crystal, case, functional, remark, Arrhenius activation energy of the reaction from the adsorbed state (250 °C) [eV], log10 of the rate constant of the reaction from the adsorbed state in s⁻¹ (250 °C), log10 of the reverse rate constant in s⁻¹ (250 °C), log10 of the reaction probability per collision (250 °C)
"model SiOCH: methylated a-SiO₂, 2.8 Si-CH₃ nm⁻², 1.4 OH nm⁻²", "reaction O-H* + Ru(EtCp)2 → O-Ru(EtCp)* + EtCpH (Ru(EtCp)2 = bis(ethylcyclopentadienyl)ruthenium) at a full inhibitor layer of benzoic acid (bound by PhCOOH + OH* → C7H5O2* + H2O; 0.7 per nm²), 1.45 nm² cell, gas at 10 Pa", transition-state theory on optB88-vdW//r²SCAN+rVV10, not checked against measurements; an unconfirmed saddle; one patch of a glass that a learned potential made; the slab may have a lower form; with estimated vibrations, 2.17, -7.7, 8.6, -18.9